m-hafnium dioxide, substitutional cobalt on the hafnium site, charge -2, spin 3/2, about C1 symmetry, nucleus: O with 2 Hf at 1.98 to 2.00 Å and 1 Co at 2.16 Å, 2.16 Å from the atom with the most spin
functional: HSE06
integrated p spin density inside the atomic PAW sphere: 0.031 electrons

InGaZnO4 with an amorphous structure, O atom (bonded to 2 In and 1 Ga at 1.93 to 2.20 Å), defect-free, quenched sample 4
functional: LAK on r2SCAN geometries
remark: such values missed their lab check; a learned potential made the glass
¹⁷O quadrupole coupling C_Q (eQV_zz/h): 4.17 MHz

diamond cubic elemental silicon (Fd-3m), substitutional arsenic, charge +1, no free-carrier scattering
functional: r2SCAN + T-matrix and Boltzmann transport
remark: this method missed its lab check on dopants that give free carriers
critical defect concentration for a 10% drop in κL at 300 K: 1.1e+19 cm⁻³
critical defect concentration for a 50% drop in κL at 300 K: 1.9e+20 cm⁻³

gas-phase dissociative electron attachment e⁻ + InH3(SMe2) → InH3⁻ + Me2S
functional: ωB97M-V//ωB97X-D3(BJ)
remark: not checked against measurements
thermodynamic energy threshold E_thr at 0 K: 0.13 eV